bare (111)-oriented rhodium surface, surface Rh atom (bonded to 9 Rh, and to Cl and Si of the adsorbate; 0.1 Å above the adsorbate-free surface's top heavy atom) beside intact adsorbed SiCl2, coverage 1.01 per nm²
functional: r2SCAN+rVV10
remark: at best metastable, as a reacted form is lower
length of the shortest rhodium–rhodium bond: 2.66 Å
max. Rh-Rh bond distance: 2.76 Å
Rh–Cl bond length to the adsorbate: 2.50 Å
Rh–Si bond length to the adsorbate: 2.78 Å